DFT results

| Crystal | Case | Method | Remark | Result |
|---|---|---|---|---|
| clean Ru(0001) | reaction Ru(EtCp)(NC4H4) → Ru(EtCp)* + NC4H4* (Ru(EtCp)(NC4H4) = (ethylcyclopentadienyl)(pyrrolyl)ruthenium) at a full inhibitor layer of bis(dimethylamino)dimethylsilane (bound by SiMe2(NMe2)2 → SiC6H17N2* + ½ H2; 1.9 per nm²), A = 1.57 nm² per cell | r²SCAN+rVV10 | the inhibitors move aside, over an unknown barrier | Bader charge of the reacting N atom at the transition state -1.10 e |
| amorphous Si3N4 with 4.3 NH2 and 4.3 NH per nm² | reaction Ru(tmm)(CO)3 → Ru(tmm)(CO)2* + CO (Ru(tmm)(CO)3 = tricarbonyl(trimethylenemethane)ruthenium), 1.16 nm² cell | r²SCAN+rVV10 | one patch of a glass that a learned potential made; the slab has a lower form | Bader charge of the reacting N atom at the transition state -1.52 e; Bader charge of the reacting Ru atom at the transition state 0.88 e; Bader charge of the reacting C atom at the transition state 1.07 e |
| NH$_2$/NH$_3$-terminated AlN(0001), with NH$_2$ on 3/4 and NH$_3$ on 1/4 of the topmost Al atoms | reaction N-H* + Ru(EtCp)(dmpd) → N-Ru(dmpd)* + EtCpH (Ru(EtCp)(dmpd) = (2,4-dimethylpentadienyl)(ethylcyclopentadienyl)ruthenium), A = 1.00 nm² per cell | r²SCAN+rVV10 | crowded by its periodic images; the polar slab has an unscreened field | Bader charge of the reacting N atom at the transition state -1.26 e; Bader charge of the reacting H atom at the transition state 0.05 e; Bader charge of the reacting Ru atom at the transition state 0.86 e |
| bare Mo(110) | reaction NMe2* + H* → HNMe2 (ligand's removal by adsorbed hydrogen; following HNMe2 → NMe2* + H*), 1.12 nm² cell | r²SCAN+rVV10 | - | Bader charge of the reacting N atom at the transition state -1.08 e; Bader charge of the reacting H atom at the transition state 0.01 e |